DFT results

tetragonal Al2Cu (space group I4/mcm, no. 140), solute Re atoms, rich limits set by the pure elements or spontaneous vacancies, ignoring other compounds; r2SCAN (remark: this method missed its lab check); equilibrium E_a for Al-vacancy-assisted diffusion from the ground-state site, Cu-rich 2.42 eV; equilibrium activation energy Q for diffusion via Al vacancies in the Al-rich limit, measured from its lowest-energy site 3.38 eV
NiAl (space group Pm-3m), dissolved Sb, rich limits set by the pure elements or spontaneous vacancies, ignoring other compounds; r2SCAN (remark: this method missed its lab check; this route is in doubt); equilibrium E_a for Al-vacancy-assisted diffusion from the ground-state site, Ni-rich 2.64 eV; equilibrium activation energy Q for diffusion via Al vacancies in the Al-rich limit, measured from its lowest-energy site 3.70 eV
RhAl (space group Pm-3m), dissolved Ca, rich limits set by the pure elements or spontaneous vacancies, ignoring other compounds; RPBE on r2SCAN geometries (remark: the same calculation in r2SCAN missed its lab check; this route is in doubt); equilibrium E_a for Al-vacancy-assisted diffusion from the ground-state site, Rh-rich 1.83 eV; equilibrium activation energy Q for diffusion via Al vacancies in the Al-rich limit, measured from its lowest-energy site 3.42 eV
tetragonal Al3Nb (space group I4/mmm, no. 139), solute Sb atoms, rich limits set by the pure elements or spontaneous vacancies, ignoring other compounds; r2SCAN (remark: this method missed its lab check); equilibrium E_a for Al-vacancy-assisted diffusion from the ground-state site, Nb-rich 2.18 eV; equilibrium activation energy Q for diffusion via Al vacancies in the Al-rich limit, measured from its lowest-energy site 2.83 eV